Simulation summary

formula  space group  system  experiment  theory  remark  enthalpy of formation [eV atom⁻¹]
tetragonal Ta2NbRu3  P4/mmm, no. 123  -  -  PW91  doubtful: it includes the strain energy of another functional's geometry  -0.29
tetragonal Hf5CN4  I4/m, no. 87  -  -  r2SCAN  doubtful: it includes the strain energy of another functional's geometry  -1.87
monoclinic Cd2HgZn2SeS4  Cm, no. 8  -  -  PBEsol  -  -0.58
GaAl4As5  R3m  -  -  PBE  -  -0.46
InGaSeTe  P3m1  -  -  PBE+D3(BJ)  -  -0.38
anatase-type stannic oxide  I4_1/amd, no. 141  -  SnO2 (rutile, P42/mnm): formation enthalpy = -138.8 kcal/mol  SevenNet-0 (machine-learned potential)  -  -1.62
trigonal ordered Sn0.5Ge0.5  P-3m1, no. 164  -  -  PBE  doubtful: it includes the strain energy of another functional's geometry  0.13
Ti3Ta3Al2C4  P3m1  -  -  MS2  doubtful: it includes the strain energy of another functional's geometry  -0.73
tetragonal ordered In0.75Ga0.25Te  I422, no. 97  -  -  PBEsol  -  -0.21
Nb3Sb  Pm-3n  -  -  PBEsol  -  -0.34
TaSnS3Se  Pm  sheet, 1 layer  -  PBE+D3(BJ)  -  -0.62
tetragonal Zr2SnGeO8  I-42m, no. 121  -  -  PBEsol  -  -2.59